Simulation summary

According to transition-state theory on r²SCAN+rVV10, the reaction O-H* + HfCl4 → O-HfCl3* + HCl at a full inhibitor layer of aniline (bound by aniline + OH* → C6H6N* + H2O; 4.2 per nm²), less one molecule per cell, on non-crystalline HfO₂ with 6.7 surface OH groups per square nanometer (1.19 nm² cell, gas at 10 Pa) (remark: not checked against measurements; from a constrained structure, not a true saddle; one patch of a glass that a learned potential made; the top may be a constrained point on the way into the layer; with estimated vibrations) has a log10 of the site-normalised net rate (s⁻¹) at 150 °C, parallel reactions not considered of 3.9, a log10 of the site-normalised net rate (s⁻¹) at 250 °C, parallel reactions not considered of 3.1 and a log10 of the site-normalised net rate (s⁻¹) at 350 °C, parallel reactions not considered of 2.5.

At the transition-state theory on optB88-vdW//r²SCAN+rVV10 level, the reaction Mo(PhEt)2 → Mo(PhEt)* + PhEt (Mo(PhEt)2 = bis(ethylbenzene)molybdenum) on amorphous SiO₂ slab bearing 4.1 surface Si-CH₃ groups per nm² (1.45 nm² cell, gas at 10 Pa) (remark: r2SCAN+rVV10 missed its lab check on sticking probabilities; a higher saddle may lie on the way; a lower path may exist; an unconfirmed saddle; from a constrained structure, not a true saddle; may include the release of crowding strain; one patch of a glass that a learned potential made; the slab may have a lower form) shows a log10 of the site-normalised net rate (s⁻¹) at 150 °C, parallel reactions not considered of -19.2, a log10 of the site-normalised net rate (s⁻¹) at 250 °C, parallel reactions not considered of -14.6, a log10 of the site-normalised net rate (s⁻¹) at 350 °C, parallel reactions not considered of -11.5 and a log10 of the site-normalised net rate (s⁻¹) at 450 °C, parallel reactions not considered of -9.3.

At the transition-state theory on HSE06-D3(BJ)//r²SCAN+rVV10 level, the reaction O-H* + MoO2Cl2 → O-MoO2Cl* + HCl at a full inhibitor layer of octylphosphonic acid (bound by OctPO3H2 → OctPO3H2*; 4.5 per nm²) on non-crystalline Al₂O₃ with 7.2 surface OH groups per square nanometer (1.11 nm² cell, gas at 10 Pa) (remark: not checked against measurements; an unconfirmed saddle; one patch of a glass that a learned potential made; the reference layer relaxed to a lower form; the slab has a lower form; with estimated vibrations) shows a log10 of the site-normalised net rate (s⁻¹) at 250 °C, parallel reactions not considered of -19.2, a log10 of the site-normalised net rate (s⁻¹) at 400 °C, parallel reactions not considered of -14.9 and a log10 of the site-normalised net rate (s⁻¹) at 550 °C, parallel reactions not considered of -12.2.

At the transition-state theory on rev-vdW-DF2//r²SCAN+rVV10 level, the reaction Ir(MeCp)(chd) → Ir(chd)* + MeCp* (Ir(MeCp)(chd) = (1,3-cyclohexadiene)(methylcyclopentadienyl)iridium) on pristine Cu(111) (0.88 nm² cell, gas at 10 Pa) (remark: this method missed its lab check on sticking probabilities; the product can fall back, so it assumes a further step that takes 1 s) shows a log10 of the site-normalised net rate (s⁻¹) at 150 °C, parallel reactions not considered of -3.9, a log10 of the site-normalised net rate (s⁻¹) at 250 °C, parallel reactions not considered of -4.2, a log10 of the site-normalised net rate (s⁻¹) at 350 °C, parallel reactions not considered of -5.6 and a log10 of the site-normalised net rate (s⁻¹) at 450 °C, parallel reactions not considered of -6.6.

At the transition-state theory on rev-vdW-DF2//r²SCAN+rVV10 level, the reaction [C6H6N]* + Ru(EtCp)2 → EtCp* + [C6H6N]Ru(EtCp) (Ru(EtCp)2 = bis(ethylcyclopentadienyl)ruthenium) at a full inhibitor layer of aniline (bound by aniline + OH* → C6H6N* + H2O; 4.9 per nm²) on hydroxylated wurtzite ZnO(0001) (5.6 bridging OH/nm²) (1.44 nm² cell, gas at 10 Pa) (remark: not checked against measurements; a surface atom is drawn up, over an unknown barrier; from a constrained structure, not a true saddle; the final products' energy is unknown; the polar slab has an unscreened field; with estimated vibrations) shows a log10 of the site-normalised net rate (s⁻¹) at 150 °C, parallel reactions not considered of -59.5, a log10 of the site-normalised net rate (s⁻¹) at 250 °C, parallel reactions not considered of -48.3 and a log10 of the site-normalised net rate (s⁻¹) at 350 °C, parallel reactions not considered of -40.7.

According to transition-state theory on rev-vdW-DF2//r²SCAN+rVV10, the reaction N-H* + Ru(EtCp)(dmpd) → N-Ru(dmpd)* + EtCpH (Ru(EtCp)(dmpd) = (2,4-dimethylpentadienyl)(ethylcyclopentadienyl)ruthenium) at a full inhibitor layer of butanal (bound by butanal → C4H8O*; 0.9 per nm²) on a-Si₃N₄ with an areal density of 4.3 per nm² for NH₂ and 4.3 per nm² for NH (1.16 nm² cell, gas at 10 Pa) (remark: not checked against measurements; crowded by its periodic images; its edge-sharing tetrahedra may be unusually reactive; one patch of a glass that a learned potential made; the slab has a lower form; with estimated vibrations) has a log10 of the site-normalised net rate (s⁻¹) at 150 °C, parallel reactions not considered of -18.1, a log10 of the site-normalised net rate (s⁻¹) at 250 °C, parallel reactions not considered of -14.1 and a log10 of the site-normalised net rate (s⁻¹) at 350 °C, parallel reactions not considered of -11.8.

At the transition-state theory on r²SCAN+rVV10 level, the reaction AlMe2(OiPr) → AlMe(OiPr)* + Me* (AlMe2(OiPr) = isopropoxodimethylaluminium) at a full inhibitor layer of aniline (bound by aniline → C6H6N* + ½ H2; 2.7 per nm²) on pristine W(110) (1.48 nm² cell, gas at 10 Pa) (remark: not checked against measurements; an unconfirmed saddle; the inhibitors move aside, over an unknown barrier; the product can fall back, so it assumes a further step that takes 1 s; the top may be a constrained point on the way into the layer; with estimated vibrations) shows a log10 of the site-normalised net rate (s⁻¹) at 150 °C, parallel reactions not considered of -9.6, a log10 of the site-normalised net rate (s⁻¹) at 250 °C, parallel reactions not considered of -10.2 and a log10 of the site-normalised net rate (s⁻¹) at 350 °C, parallel reactions not considered of -11.1.

At the transition-state theory on r²SCAN+rVV10 level, the reaction HfCl4 → HfCl3* + Cl* at a full inhibitor layer of (dimethylamino)trimethylsilane (bound by SiMe3(NMe2) → SiC3H9* + C2H6N*; 1.1 per nm²) on Mo(110), with half a layer of O in threefold hollows (2×1) (1.82 nm² cell, gas at 10 Pa) (remark: not checked against measurements; the product can fall back, so it assumes a further step that takes 1 s; with estimated vibrations) shows a log10 of the site-normalised net rate (s⁻¹) at 150 °C, parallel reactions not considered of 4.1, a log10 of the site-normalised net rate (s⁻¹) at 250 °C, parallel reactions not considered of 1.6 and a log10 of the site-normalised net rate (s⁻¹) at 350 °C, parallel reactions not considered of -0.8.

According to transition-state theory on HSE06-D3(BJ)//r²SCAN+rVV10, the reaction [C5H4N]H* + Hf(NMe2)4 → [C5H4N]Hf(NMe2)3* + HNMe2 (Hf(NMe2)4 = tetrakis(dimethylamido)hafnium) at a full inhibitor layer of pyridine (bound by pyridine → C5H4N* + H*; 2.0 per nm²) on amorphous MoO₃ with 4.1 × 10¹⁴ OH/cm² (model of Mo native oxide) (1.46 nm² cell, gas at 10 Pa) (remark: not checked against measurements; a structure isn't fully relaxed; from a constrained structure, not a true saddle; its electronic state is in doubt; one patch of a glass that a learned potential made; with estimated vibrations) has a log10 of the site-normalised net rate (s⁻¹) at 150 °C, parallel reactions not considered of 2.6, a log10 of the site-normalised net rate (s⁻¹) at 250 °C, parallel reactions not considered of 1.5 and a log10 of the site-normalised net rate (s⁻¹) at 350 °C, parallel reactions not considered of 0.7.

At the transition-state theory on r²SCAN+rVV10 level, the reaction O-H* + Hf(NO3)4 → O-Hf(NO3)3* + HNO3 on wurtzite CoO(0001) with 5.7 bridging OH per nm² (a model of native cobalt oxide) (1.40 nm² cell, gas at 10 Pa) (remark: this method missed its lab check on sticking probabilities; a lower path may exist; includes a rearrangement of the surface; the adsorbed molecule has a nearly broken bond; with estimated vibrations) shows a log10 of the site-normalised net rate (s⁻¹) at 150 °C, parallel reactions not considered of -3.8, a log10 of the site-normalised net rate (s⁻¹) at 250 °C, parallel reactions not considered of -0.9, a log10 of the site-normalised net rate (s⁻¹) at 350 °C, parallel reactions not considered of 1.0 and a log10 of the site-normalised net rate (s⁻¹) at 450 °C, parallel reactions not considered of 2.4.

At the transition-state theory on optB88-vdW//r²SCAN+rVV10 level, the reaction O-H* + Ru(EtCp)(NC4H4) → O-Ru(NC4H4)* + EtCpH (Ru(EtCp)(NC4H4) = (ethylcyclopentadienyl)(pyrrolyl)ruthenium) on amorphous Ta2O5 with 4.7 OH per nm² (1.27 nm² cell, gas at 10 Pa) (remark: r2SCAN+rVV10 missed its lab check on sticking probabilities; one patch of a glass that a learned potential made; the slab has a lower form) shows a log10 of the site-normalised net rate (s⁻¹) at 250 °C, parallel reactions not considered of -10.5, a log10 of the site-normalised net rate (s⁻¹) at 350 °C, parallel reactions not considered of -6.0 and a log10 of the site-normalised net rate (s⁻¹) at 450 °C, parallel reactions not considered of -3.6.

At the transition-state theory on r²SCAN+rVV10 level, the reaction MoOCl4 → MoCl4* + O* on pristine Rh(111) (0.99 nm² cell, gas at 10 Pa) (remark: this method missed its lab check on sticking probabilities; a lower path may exist; a lower, reacted state exists; r2SCAN+rVV10's magnetism here may be an artefact; the product can fall back, so it assumes a further step that takes 1 s; with estimated vibrations) shows a log10 of the site-normalised net rate (s⁻¹) at 150 °C, parallel reactions not considered of -4.6, a log10 of the site-normalised net rate (s⁻¹) at 250 °C, parallel reactions not considered of -3.7, a log10 of the site-normalised net rate (s⁻¹) at 350 °C, parallel reactions not considered of -3.1 and a log10 of the site-normalised net rate (s⁻¹) at 450 °C, parallel reactions not considered of -2.7.

According to transition-state theory on rev-vdW-DF2//r²SCAN+rVV10, the reaction C6H18NSi2* + H2 → SiMe3(NHSiMe3) + H* at a full inhibitor layer of hexamethyldisilazane (bound by SiMe3(NHSiMe3) → Si2C6H18N* + ½ H2; 1.9 per nm²) on bare Ru(0001) (1.57 nm² cell, gas at 10 Pa) (remark: r2SCAN+rVV10 missed its lab check on layers' densities and losses; a barrierless path may exist; a higher saddle may lie on the way; the loss may only thin the layer) has a log10 of the site-normalised net rate (s⁻¹) at 150 °C, parallel reactions not considered of -1.4, a log10 of the site-normalised net rate (s⁻¹) at 250 °C, parallel reactions not considered of 1.0, a log10 of the site-normalised net rate (s⁻¹) at 350 °C, parallel reactions not considered of 1.5 and a log10 of the site-normalised net rate (s⁻¹) at 450 °C, parallel reactions not considered of 1.8.

According to transition-state theory on HSE06-D3(BJ)//r²SCAN+rVV10, the reaction Ru(EtCp)2 → C14H17Ru* + H* (by C-H scission, and then H2O leaves to the gas; Ru(EtCp)2 = bis(ethylcyclopentadienyl)ruthenium) at a full inhibitor layer of 3-hexyne (bound by hexyne + H* → C6H11*; 2.8 per nm²), less one molecule per cell, on model native oxide of Cu: Cu₂O(100), bridging OH coverage 5.6 per nm² (1.43 nm² cell, gas at 10 Pa) (remark: not checked against measurements; with estimated vibrations) has a log10 of the site-normalised net rate (s⁻¹) at 150 °C, parallel reactions not considered of -5.1, a log10 of the site-normalised net rate (s⁻¹) at 250 °C, parallel reactions not considered of -4.1 and a log10 of the site-normalised net rate (s⁻¹) at 350 °C, parallel reactions not considered of -3.5.

According to transition-state theory on r²SCAN+rVV10, the reaction [C6H6N]* + MoCl5 → Cl* + [C6H6N]MoCl4 at a full inhibitor layer of aniline (bound by aniline + OH* → C6H6N* + H2O; 3.3 per nm²), less one molecule per cell, on hydroxylated hexagonal La2O3(0001), with 10.0 OH per nm² (1.20 nm² cell, gas at 10 Pa) (remark: not checked against measurements; in the adsorbed product the ligand only bridges to the surface; the adsorbed precursor is ionized, so this holds only at about one per cell; the slab has a lower form; the surface has many forms, and lower ones may exist; with estimated vibrations) has a log10 of the site-normalised net rate (s⁻¹) at 250 °C, parallel reactions not considered of 4.1, a log10 of the site-normalised net rate (s⁻¹) at 400 °C, parallel reactions not considered of 4.1 and a log10 of the site-normalised net rate (s⁻¹) at 550 °C, parallel reactions not considered of 4.0.

According to transition-state theory on r²SCAN+rVV10, the reaction [C4H7O]* + Ru(tmm)(CO)3 → [C4H7O]Ru(tmm)(CO)2* + CO (Ru(tmm)(CO)3 = tricarbonyl(trimethylenemethane)ruthenium) at a full inhibitor layer of butanal (bound by butanal → C4H7O* + ½ H2; 5.4 per nm²) on pristine Pt(111) (1.67 nm² cell, gas at 10 Pa) (remark: not checked against measurements; from a constrained structure, not a true saddle; the final products' energy is unknown; the reference layer relaxed to a lower form; with estimated vibrations) has a log10 of the site-normalised net rate (s⁻¹) at 150 °C, parallel reactions not considered of -47.4, a log10 of the site-normalised net rate (s⁻¹) at 250 °C, parallel reactions not considered of -38.7 and a log10 of the site-normalised net rate (s⁻¹) at 350 °C, parallel reactions not considered of -32.8.

At the transition-state theory on rev-vdW-DF2//r²SCAN+rVV10 level, the reaction [C5H7N2]* + Ru(tmm)(CO)3 → [C5H7N2]Ru(tmm)(CO)2* + CO (Ru(tmm)(CO)3 = tricarbonyl(trimethylenemethane)ruthenium) at a full inhibitor layer of 1,3-dimethylimidazol-2-ylidene (bound by IMe → C5H7N2* + ½ H2; 3.4 per nm²) on clean TiN(100) (1.78 nm² cell, gas at 10 Pa) (remark: not checked against measurements; from a constrained structure, not a true saddle; its electronic state is in doubt; the final products' energy is unknown; with estimated vibrations) shows a log10 of the site-normalised net rate (s⁻¹) at 150 °C, parallel reactions not considered of -44.8, a log10 of the site-normalised net rate (s⁻¹) at 250 °C, parallel reactions not considered of -36.7 and a log10 of the site-normalised net rate (s⁻¹) at 350 °C, parallel reactions not considered of -31.2.

At the transition-state theory on HSE06-D3(BJ)//r²SCAN+rVV10 level, the reaction O-H* + Ru(EtCp)(dmpd) → O-Ru(dmpd)* + EtCpH (Ru(EtCp)(dmpd) = (2,4-dimethylpentadienyl)(ethylcyclopentadienyl)ruthenium) on non-crystalline TiO₂ with 4.1 surface OH groups per square nanometer (1.46 nm² cell, gas at 10 Pa) (remark: r2SCAN+rVV10 missed its lab check on sticking probabilities; one patch of a glass that a learned potential made) shows a log10 of the site-normalised net rate (s⁻¹) at 150 °C, parallel reactions not considered of -13.8, a log10 of the site-normalised net rate (s⁻¹) at 250 °C, parallel reactions not considered of -7.8, a log10 of the site-normalised net rate (s⁻¹) at 350 °C, parallel reactions not considered of -5.0 and a log10 of the site-normalised net rate (s⁻¹) at 450 °C, parallel reactions not considered of -4.0.

According to transition-state theory on r²SCAN+rVV10, the reaction WF5* + H2 → WHF4* + HF on disordered RuO2 layer on Ru(0001), with 3.8 OH per nm² (a model of ruthenium's native oxide), carrying the product of WF6 → WF5* + F* (with further changes of bonds) (1.57 nm² cell, gas at 10 Pa) (remark: not checked against measurements; one patch of a glass that a learned potential made; the precursor's own reaction is doubtful) has a log10 of the site-normalised net rate (s⁻¹) at 150 °C, parallel reactions not considered of -15.9, a log10 of the site-normalised net rate (s⁻¹) at 250 °C, parallel reactions not considered of -12.3, a log10 of the site-normalised net rate (s⁻¹) at 350 °C, parallel reactions not considered of -9.9 and a log10 of the site-normalised net rate (s⁻¹) at 450 °C, parallel reactions not considered of -8.2.

According to transition-state theory on rev-vdW-DF2//r²SCAN+rVV10, the reaction O-[C3H9Si]* + Hf(NMe2)4 → O-Hf(NMe2)3* + [C3H9Si]NMe2 (Hf(NMe2)4 = tetrakis(dimethylamido)hafnium) at a full inhibitor layer of (dimethylamino)trimethylsilane (bound by SiMe3(NMe2) + H* → SiC3H9* + C2H7N; 3.3 per nm²), less one molecule per cell, on Si0.5Ge0.5(100), with OH on each dimer's Si and H on its Ge, on alternate sides of the row (1.22 nm² cell, gas at 10 Pa) (remark: not checked against measurements; from a constrained structure, not a true saddle; one random arrangement of the alloy; with estimated vibrations) has a log10 of the site-normalised net rate (s⁻¹) at 150 °C, parallel reactions not considered of -28.6, a log10 of the site-normalised net rate (s⁻¹) at 250 °C, parallel reactions not considered of -24.4 and a log10 of the site-normalised net rate (s⁻¹) at 350 °C, parallel reactions not considered of -21.5.

At the transition-state theory on HSE06-D3(BJ)//r²SCAN+rVV10 level, the reaction O-H* + Ru(cymene)(chd) → O-Ru(chd)(cymene·H)* (Ru(cymene)(chd) = (1,3-cyclohexadiene)(p-cymene)ruthenium) on hydroxylated m-ZrO₂(-111) with 4.5 bridging OH/nm² (1.33 nm² cell, gas at 10 Pa) (remark: r2SCAN+rVV10 missed its lab check on sticking probabilities; a lower path may exist; the product can fall back, so it assumes a further step that takes 1 s; with estimated vibrations) shows a log10 of the site-normalised net rate (s⁻¹) at 150 °C, parallel reactions not considered of -18.2, a log10 of the site-normalised net rate (s⁻¹) at 250 °C, parallel reactions not considered of -16.3, a log10 of the site-normalised net rate (s⁻¹) at 350 °C, parallel reactions not considered of -16.2 and a log10 of the site-normalised net rate (s⁻¹) at 450 °C, parallel reactions not considered of -16.0.

According to transition-state theory on rev-vdW-DF2//r²SCAN+rVV10, the reaction C2H5O* → C2H4O + H* at a full inhibitor layer of ethanol (bound by EtOH → C2H5O* + ½ H2; 5.4 per nm²) on pristine Co(0001) (1.47 nm² cell) (remark: r2SCAN+rVV10 missed its lab check on layers' densities and losses; the loss may only thin the layer) has a log10 of the site-normalised net rate (s⁻¹) at 150 °C, parallel reactions not considered of 3.4, a log10 of the site-normalised net rate (s⁻¹) at 250 °C, parallel reactions not considered of 5.2, a log10 of the site-normalised net rate (s⁻¹) at 350 °C, parallel reactions not considered of 6.5 and a log10 of the site-normalised net rate (s⁻¹) at 450 °C, parallel reactions not considered of 7.4.

At the transition-state theory on rev-vdW-DF2//r²SCAN+rVV10 level, the reaction O-[C5H13O2Si]* + MoCl5 → O-MoCl4* + [C5H13O2Si]Cl at a full inhibitor layer of trimethoxy(propyl)silane (bound by Si(nPr)(OMe)3 + H* → SiC5H13O2* + CH4O; 2.0 per nm²), less one molecule per cell, on amorphous WO3 with 4.1 OH per nm² (a model of tungsten's native oxide) (1.46 nm² cell, gas at 10 Pa) (remark: not checked against measurements; an unconfirmed saddle; one patch of a glass that a learned potential made; the separated products may be too high; with estimated vibrations) shows a log10 of the site-normalised net rate (s⁻¹) at 250 °C, parallel reactions not considered of -7.2, a log10 of the site-normalised net rate (s⁻¹) at 400 °C, parallel reactions not considered of -5.7 and a log10 of the site-normalised net rate (s⁻¹) at 550 °C, parallel reactions not considered of -4.7.